First-principles data

* monoclinic CaGa2TeO6 (space group C2/c, No. 15): r2SCAN meta-GGA number of 4s electrons per gallium atom in filled states 0.5, VBM-referenced center of mass of the occupied Ga 4s partial DOS -5.74 eV, number of 4p electrons per gallium atom in filled states 0.8, VBM-referenced center of mass of the occupied Ga 4p partial DOS -3.54 eV, number of 5s electrons per tellurium atom in filled states 1.4, VBM-referenced center of mass of the occupied Te 5s partial DOS -8.31 eV
* monoclinic CaNiSn (space group C2/m, No. 12): r2SCAN meta-GGA real permittivity ε′ at 633 nm -2.2, imaginary permittivity ε″ at 633 nm 13
* SrIn3Sn (space group Cmcm): r2SCAN meta-GGA ρλ along the worst axis 59.9 ×10⁻¹⁶ Ω m²
* Ta2RuPt6 (space group C2/m): r2SCAN meta-GGA E_form -0.61 eV per atom
* SrLaAgTe3 (space group P21/m): r2SCAN+rVV10 principal EFG component V_zz at the La site -2.13 ×10²¹ V/m², La quadrupolar asymmetry parameter η_Q 0.25, magnitude of C_Q(La) 10.6 MHz, highest zero-field quadrupole resonance frequency of the La nuclei 2.26 MHz
* orthorhombic C7H9Br4NTi (space group Aea2, No. 41): r2SCAN+rVV10 volume per atom 14.1 Å^3/atom
* monoclinic PbTaF7 (space group P2_1/m, No. 11): r2SCAN meta-GGA second-order elastic constant C46 -3.9 GPa
* MgIr3Al2 (space group Cmmm): r2SCAN meta-GGA average QTAIM atomic volume of Mg 4.5 Å3, average QTAIM atomic volume of Ir 23.0 Å3, average QTAIM atomic volume of Al 4.3 Å3
* monoclinic CuV3O8 (space group Cm, No. 8): HSE06 hybrid DFT calculated band gap 0.38 eV
* orthorhombic Ba2MnGaSe5 (space group Cmc2_1, No. 36): r2SCAN+rVV10 number of 5p electrons per barium atom in filled states 6.0, occupied Ba 5p band center relative to the Fermi level -12.65 eV, number of 3d electrons per manganese atom in filled states 5.3, occupied Mn 3d band center relative to the Fermi level -3.35 eV, number of 4s electrons per gallium atom in filled states 1.0, occupied Ga 4s band center relative to the Fermi level -7.55 eV
* monoclinic K2Pt(CN)4I2 (space group P2_1/c, No. 14): r2SCAN meta-GGA number of 3p electrons per potassium atom in filled states 6.0, VBM-referenced center of mass of the occupied K 3p partial DOS -12.13 eV, number of 5d electrons per platinum atom in filled states 8.3, VBM-referenced center of mass of the occupied Pt 5d partial DOS -4.77 eV, number of 2p electrons per carbon atom in filled states 2.6, VBM-referenced center of mass of the occupied C 2p partial DOS -3.96 eV
* orthorhombic Li4Pr3Ge4 (space group Immm, No. 71): r2SCAN meta-GGA L* 72, colour parameter a* 2, CIELAB b* -1, C* 2
* RbKUO4 (space group I4mm): r2SCAN meta-GGA valence-band separation E_v1 − E_v2 0.22 eV
* orthorhombic YCu2In (space group Pmma, No. 51): r2SCAN meta-GGA interband ε_2 at 0.5 eV 80, interband ε_2 at 0.75 eV 61, interband ε_2 at 1 eV 29, interband ε_2 at 1.25 eV 22, interband ε_2 at 1.5 eV 20, interband ε_2 at 2 eV 17
* monoclinic KPrSiSe4 (space group P2_1, No. 4): r2SCAN+rVV10 shear modulus μ 14.3 GPa, Young's modulus of elasticity 36.0 GPa, lateral contraction ratio ν 0.26, mass per unit volume 4.36 g/cm^3, bulk modulus 24.0 GPa, universal anisotropy 0.69; vs experimental value: KPrSiSe4 (phase not stated): density = 4.357 g/cm³ (single crystal, monoclinic, calculated from X-ray cell)
* monoclinic K2Tc3S6 (space group C2/c, No. 15): r2SCAN shifted to the HSE06 gap real part of the refractive index at 589 nm with the electric field 10° off the a axis 3.52, refractive index n for 589 nm light polarised at 12° to the c axis 3.85, RI at 589 nm (along b) 3.91